[rev-vdW-DF2//r2SCAN+rVV10] non-crystalline HfO₂ with 6.7 surface OH groups per square nanometer, reaction HfCl4 → HfCl3* + Cl* at a full inhibitor layer of pinacolborane (bound by HBpin + H* → BC6H12O2* + H2; 3.3 per nm²), 1.19 nm² periodic slab model (remark: not checked against measurements; one patch of a glass that a learned potential made; the top may be a constrained point on the way into the layer): ΔE‡ relative to the separated reactants = 3.03 eV, shift of the transition-state energy by the inhibitor, inhibited less uninhibited surface, each at its best site = 4.79 eV
[rev-vdW-DF2//r2SCAN+rVV10] clean TiN(100) surface, reaction [CH3O3S]* + Ru(EtCp)2 → EtCp* + [CH3O3S]Ru(EtCp)* (Ru(EtCp)2 = bis(ethylcyclopentadienyl)ruthenium) at a full inhibitor layer of methanesulfonic acid (bound by MeSO3H → CH3SO3* + ½ H2; 5.6 per nm²), less one molecule per cell,, 1.78 nm² periodic slab model (remark: not checked against measurements; a lower path may exist; from a constrained structure, not a true saddle): ΔE‡ relative to the separated reactants = 6.74 eV, activation energy from the adsorbed state = 7.46 eV
[optB88-vdW//r2SCAN+rVV10] clean (110) facet of W, reaction MoO2Br2 → MoO2Br2* (between the inhibitors) at a full inhibitor layer of butanethiol (bound by BuSH → C4H9S* + ½ H2; 6.1 per nm²), less one molecule per cell,, 1.48 nm² periodic slab model (remark: not checked against measurements; the inhibitors move aside, over an unknown barrier; the reference layer relaxed to a lower form; the top may be a constrained point on the way into the layer): ΔE‡ relative to the separated reactants = -0.45 eV
[optB88-vdW//r2SCAN+rVV10] bare Cu(100), reaction Ru(tmm)(CO)3 → Ru(tmm)(CO)2* + CO* (Ru(tmm)(CO)3 = tricarbonyl(trimethylenemethane)ruthenium) at a full inhibitor layer of (dimethylamino)trimethylsilane (bound by SiMe3(NMe2) → SiC5H14N* + ½ H2; 2.0 per nm²), 1.01 nm² cell (remark: not checked against measurements): ΔE‡ relative to the separated reactants = 1.09 eV, activation energy from the adsorbed state = 1.83 eV, shift of the transition-state energy by the inhibitor, inhibited less uninhibited surface, each at its best site = 1.56 eV, reaction energy from the separated reactants to the adsorbed products = 0.57 eV
[optB88-vdW//r2SCAN+rVV10] clean (111) facet of Pt, reaction Ru(tmm)(CO)3 → C7H5O3Ru* + H* (by C-H scission; Ru(tmm)(CO)3 = tricarbonyl(trimethylenemethane)ruthenium) at a full inhibitor layer of pyridine (bound by pyridine → C5H4N* + ½ H2; 4.2 per nm²), 1.67 nm² periodic slab model (remark: not checked against measurements; the inhibitors move aside, over an unknown barrier): ΔE‡ relative to the separated reactants = 1.46 eV, activation energy from the adsorbed state = 2.08 eV, shift of the transition-state energy by the inhibitor, inhibited less uninhibited surface, each at its best site = 3.67 eV, reaction energy from the separated reactants to the adsorbed products = 0.89 eV
[optB88-vdW//r2SCAN+rVV10] clean (0001) facet of Ru, reaction Ir(acac)3 → Ir(acac)2* + acac* (Ir(acac)3 = tris(acetylacetonato)iridium), 1.57 nm² periodic slab model (remark: r2SCAN+rVV10 missed its lab check on barriers): ΔE‡ relative to the separated reactants = -2.14 eV
[ωB97M-V//r2SCAN+rVV10] non-crystalline SiO₂ with 4.1 surface OH groups per square nanometer, reaction O-H* + RuCpEt(CO)2 → O-RuEt(CO)2* + CpH (RuCpEt(CO)2 = dicarbonyl(cyclopentadienyl)(ethyl)ruthenium) at a full inhibitor layer of bis(dimethylamino)dimethylsilane (bound by SiMe2(NMe2)2 + H* → SiC4H12N* + C2H7N; 2.1 per nm²), less one molecule per cell,, 1.45 nm² periodic slab model (remark: not checked against measurements; one patch of a glass that a learned potential made; the reference layer relaxed to a lower form; the slab has a lower form): ΔE‡ relative to the separated reactants = 1.48 eV, activation energy from the adsorbed state = 2.32 eV, shift of the transition-state energy by the inhibitor, inhibited less uninhibited surface, each at its best site = 0.90 eV, reaction energy from the separated reactants to the adsorbed products = 0.75 eV, energy of the separated products relative to the separated reactants = 0.66 eV
[rev-vdW-DF2//r2SCAN+rVV10] clean (111) facet of Ir, reaction Ru(tmm)(CO)3 → C7H5O3Ru* + H* (by C-H scission; Ru(tmm)(CO)3 = tricarbonyl(trimethylenemethane)ruthenium) at a full inhibitor layer of aniline (bound by aniline → aniline*; 1.3 per nm²), less one molecule per cell,, 1.59 nm² periodic slab model (remark: not checked against measurements): ΔE‡ relative to the separated reactants = -2.71 eV, activation energy from the adsorbed state = 0.08 eV, shift of the transition-state energy by the inhibitor, inhibited less uninhibited surface, each at its best site = -0.42 eV, reaction energy from the separated reactants to the adsorbed products = -3.20 eV
[rev-vdW-DF2//r2SCAN+rVV10] clean (110) facet of Mo, reaction MoF6 → MoF4* + F* + F* at a full inhibitor layer of 3-hexyne (bound by hexyne → C6H9* + ½ H2; 3.3 per nm²), 1.54 nm² periodic slab model (remark: not checked against measurements; the inhibitors move aside, over an unknown barrier; the top is only an upper limit; the top may be a constrained point on the way into the layer): ΔE‡ relative to the separated reactants = 0.24 eV
[r2SCAN+rVV10] amorphous Al2O3 with 7.2 OH per nm², reaction O-H* + MoCl5 → O-MoCl4* + HCl at a full inhibitor layer of octylphosphonic acid (bound by OctPO3H2 → OctPO3H2*; 4.5 per nm²), less one molecule per cell,, 1.11 nm² cell (remark: not checked against measurements; from a constrained structure, not a true saddle; one patch of a glass that a learned potential made; the reference layer relaxed to a lower form; the slab has a lower form; the true top may be higher): ΔE‡ relative to the separated reactants = 0.13 eV, activation energy from the adsorbed state = 1.19 eV, shift of the transition-state energy by the inhibitor, inhibited less uninhibited surface, each at its best site = 1.44 eV
[optB88-vdW//r2SCAN+rVV10] clean (0001) facet of Co, reaction CoCp2 → Co(C5H5)* + C5H5* (CoCp2 = bis(cyclopentadienyl)cobalt) at a full inhibitor layer of butanethiol (bound by BuSH → C4H9S* + ½ H2; 6.1 per nm²), less one molecule per cell,, 1.47 nm² periodic slab model (remark: not checked against measurements; a surface atom is drawn up, over an unknown barrier; from a constrained structure, not a true saddle; the inhibitors move aside, over an unknown barrier): ΔE‡ relative to the separated reactants = 3.65 eV, shift of the transition-state energy by the inhibitor, inhibited less uninhibited surface, each at its best site = 4.49 eV
[r2SCAN+rVV10] wurtzite CoO(0001) with 5.7 bridging OH per nm² (a model of cobalt's native oxide), reaction Ru(tmm)(CO)3 → C7H5O3Ru* + H* (by C-H scission, and then H2O leaves to the gas; Ru(tmm)(CO)3 = tricarbonyl(trimethylenemethane)ruthenium) at a full inhibitor layer of butylphosphonic acid (bound by BuPO3H2 → PC4H10O3* + H*; 2.8 per nm²), 1.40 nm² cell (remark: not checked against measurements; from a constrained structure, not a true saddle; the highest top is that of the by-product's leaving): ΔE‡ relative to the separated reactants = 2.69 eV, activation energy from the adsorbed state = 3.31 eV, energy of an earlier top, at which the bonds change (relative to the separated reactants) = 1.95 eV